compound & symmetry & method & remark & energy relative to the composition-weighted average of ZnSiO$_3$ and MgSiO$_3$ in their Ibam forms [meV/atom] \\
\hline
MgZnSi2O6 & I222 & PBE+D3(BJ) & doubtful: it includes the strain energy of another functional's geometry & -4.182 \\
Mg$_3$ZnSi$_4$O$_{12}$ & C2, no. 5 & PBE0 & doubtful: it includes the strain energy of another functional's geometry & -2.071 \\